Calculated properties

DFT (PBE) predicts that Nb4ZnAg2Al6Si3 (Pmm2, #25) (remark: doubtful: the cell and its end members may not have kept one structure) has a mixing energy relative to Nb4Zn3Al6Si3 and Nb4Ag3Al6Si3 in the Pmm2 structure of -23.08 meV atom⁻¹.

PET-OMat-S (machine-learned potential) predicts that Nb4Zn2AgAl6Si3 (Pmm2, #25) (remark: doubtful: the cell and its end members may not have kept one structure) has a mixing energy relative to Nb4Zn3Al6Si3 and Nb4Ag3Al6Si3 in the Pmm2 structure of 16.80 meV atom⁻¹.